Calculated properties

Task: estimate the LDA result for monoclinic C2Hf3N2Zr [C2/m, monoclinic].
Answer: electronic density of states near the Fermi level (within about 0.2 eV) 0.239 states/eV per atom

Q: What does LDA give for the (100) face of tetragonal Mg-Zn compound Mg5Zn4 [I4/mmm, tetragonal] (8.7 Å thick film) (remark: doubtful)?
A: The electronic density of states near the Fermi level (within about 0.2 eV) is 0.447 states/eV per atom.